DFT results

CaAgTeF (P4/nmm) by DFT-r2SCAN -> ωLO,max 385 cm⁻¹
B1 magnesium sulfide by DFT-r2SCAN -> ωLO,max 407 cm⁻¹; vs lab value: zone-centre LO phonon 430 cm⁻¹ (NaCl type)
Cu2FeCrO4 (P-3m1, No. 164) by r2SCAN+U and HSE06 -> ωLO,max 750 cm⁻¹
Cs2CdCr4O14·2H2O (P-1) by DFT-r2SCAN -> ωLO,max 3466 cm⁻¹
Cs2PdBi2 (Cmcm, No. 63) by r2SCAN and r2SCAN+rVV10 -> ωLO,max 194 cm⁻¹
CuGaSeS (I2_12_12_1, No. 24) by DFT-r2SCAN -> ωLO,max 354 cm⁻¹
GaAl2N3 (Cm, No. 8) by DFT-r2SCAN -> ωLO,max 871 cm⁻¹
ZnMo2O4 (Fd-3m) by r2SCAN+U and HSE06 -> ωLO,max 625 cm⁻¹
Sr2Ca2Sb2S (I4/mmm, No. 139) by r2SCAN and r2SCAN+rVV10 -> ωLO,max 432 cm⁻¹
LuY7O12 (I2_12_12_1, No. 24) by DFT-r2SCAN -> ωLO,max 622 cm⁻¹
Sr2ZnAs2 (Cmc21) by r2SCAN and r2SCAN+rVV10 -> ωLO,max 223 cm⁻¹
GeO2N (Pm, No. 6) by r2SCAN and r2SCAN+rVV10 -> ωLO,max 2409 cm⁻¹